At the DFT (r2SCAN) level, O interstitial at the asymmetric Σ75 (3 -4 0)/(2 -11 10) grain boundary in fcc Cu (misorientation 52.2°) (site ranked 3 of 96 from the most stable by a learned potential, 1.04 solute atoms per nm²) (remark: not checked against measurements; may depend on the cell's size) shows a solute segregation energy with respect to the most stable solute site in bulk Cu (negative for attraction) of -1.14 eV.